DFT results

GaYF6 [Fm-3m] | PET-MAD-S 1.6+D3(BJ) (machine-learned potential) | polycrystalline longitudinal sound velocity 6.580 km/s | polycrystalline transverse sound velocity 3.391 km/s | elastic Debye temperature θ_D 442.6 K
Ca4Si2Se7S [Pm] | PBEsol | polycrystalline longitudinal sound velocity 4.068 km/s | polycrystalline transverse sound velocity 2.235 km/s | elastic Debye temperature θ_D 255.0 K
WNbGe2Si2 [Cmmm] | PBEsol | polycrystalline longitudinal sound velocity 6.618 km/s | polycrystalline transverse sound velocity 4.134 km/s | elastic Debye temperature θ_D 554.5 K
A15 PtTa3 | MACE-MPA-0 (machine-learned potential) | polycrystalline longitudinal sound velocity 4.982 km/s | polycrystalline transverse sound velocity 2.421 km/s | elastic Debye temperature θ_D 314.5 K
HfSc3Ti4P4 [I4mm] | PBEsol | polycrystalline longitudinal sound velocity 6.814 km/s | polycrystalline transverse sound velocity 3.936 km/s | elastic Debye temperature θ_D 516.9 K
ZnNaK2F6 [Fm-3m] | PBEsol | polycrystalline longitudinal sound velocity 4.658 km/s | polycrystalline transverse sound velocity 2.450 km/s | elastic Debye temperature θ_D 336.4 K
SnMg2SiP4 [I-4] | PBEsol | polycrystalline longitudinal sound velocity 6.045 km/s | polycrystalline transverse sound velocity 3.155 km/s | elastic Debye temperature θ_D 371.0 K
GaAl3PAsSb2 [Amm2] | SevenNet-0 (machine-learned potential) | polycrystalline longitudinal sound velocity 4.528 km/s | polycrystalline transverse sound velocity 2.263 km/s | elastic Debye temperature θ_D 255.9 K
TiOsTe [F-43m] | PET-OMAD-S (machine-learned potential) | polycrystalline longitudinal sound velocity 4.657 km/s | polycrystalline transverse sound velocity 1.775 km/s | elastic Debye temperature θ_D 224.1 K
Ba3AsCl3 [Pm-3m] | PET-OMAD-S (machine-learned potential) | polycrystalline longitudinal sound velocity 3.603 km/s | polycrystalline transverse sound velocity 1.994 km/s | elastic Debye temperature θ_D 198.1 K
Al2BiSbO8 [Immm] | HSE12 | polycrystalline longitudinal sound velocity 7.564 km/s | polycrystalline transverse sound velocity 4.271 km/s | elastic Debye temperature θ_D 646.5 K
PtPdNi4 [F-43m] | MACE-MPA-0 (machine-learned potential) | polycrystalline longitudinal sound velocity 4.987 km/s | polycrystalline transverse sound velocity 2.421 km/s | elastic Debye temperature θ_D 348.0 K
Pb3NbTi2Mg6 [C2/m] | PBEsol | polycrystalline longitudinal sound velocity 4.459 km/s | polycrystalline transverse sound velocity 2.615 km/s | elastic Debye temperature θ_D 317.1 K
In6As5N [P31m] | PBEsol | polycrystalline longitudinal sound velocity 4.134 km/s | polycrystalline transverse sound velocity 2.161 km/s | elastic Debye temperature θ_D 244.4 K
In6PSb4As [C2] | PET-MAD-S 1.6 (machine-learned potential) | polycrystalline longitudinal sound velocity 3.741 km/s | polycrystalline transverse sound velocity 2.004 km/s | elastic Debye temperature θ_D 209.7 K
Al3CuLa2 [Cm] | PBEsol | polycrystalline longitudinal sound velocity 4.603 km/s | polycrystalline transverse sound velocity 2.732 km/s | elastic Debye temperature θ_D 322.1 K